Task: estimate the r2SCAN+rVV10 result for Ba(O$_2$)$_2$ [No. 194].
Answer: ρ 4.68 g cm⁻³, decomposition energy (negative if stable) 32 meV per atom, cohesive energy (E$_{coh}$) 4.02 eV atom⁻¹ and electronic density of states at the Fermi level N(E$_F$) 0.08 per eV per atom

Task: estimate the HSE result for LiNdTi2O6 [Pmc21] (remark: 4f levels left out).
Answer: calculated bandgap energy 4.73 eV

Task: estimate the r²SCAN result for W$_3$BC [No. 63].
Answer: elastic shear modulus 173 GPa and Young's modulus (Y) 447 GPa

Task: estimate the r2SCAN+U result for Cu$_6$SnO$_8$ [No. 225].
Answer: E$_f$ -0.99 eV atom⁻¹

Task: estimate the r²SCAN result for Zr$_4$Mn$_3$Fe$_3$CoRu [No. 156].
Answer: elastic shear modulus 71 GPa and Young's modulus (Y) 173 GPa

Task: estimate the r²SCAN result for the (101) surface of Fe13Co3 [P4/mmm].
Answer: surface energy γ 2.61 J/m^2

Q: What does r²SCAN give for Na$_2$SrGeS$_4$ [No. 121]?
A: The net magnetization is 0.00 μ_B/atom.

Q: What does r²SCAN give for MgPt$_2$Sn$_3$ [No. 132]?
A: The ρ is 9.81 g cm⁻³, the decomposition energy (negative if stable) is 67 meV per atom, the cohesive energy (E$_{coh}$) is 4.39 eV atom⁻¹ and the electronic density of states at the Fermi level N(E$_F$) is 0.28 per eV per atom.

Q: What does HSEsol give for CaCu$_2$O$_4$ [No. 88]?
A: The E$_f$ is -1.32 eV atom⁻¹.

Task: estimate the derived from HSE06, and from the study of self-trapping (r2SCAN, with the carrier's self-interaction removed), with any spin-orbit correction result for RbNaGe2O5 [P21/c].
Answer: calculated E$_g$ (incl. any SOC shift) − STH level depth 2.33 eV

Q: What does r²SCAN give for Mg$_4$Zn$_3$O$_7$ [No. 173]?
A: The calculated bandgap energy is 2.83 eV.

Task: estimate the r²SCAN result for KBa$_2$Mo$_2$ReO$_{12}$ [No. 15].
Answer: calculated bandgap energy 3.67 eV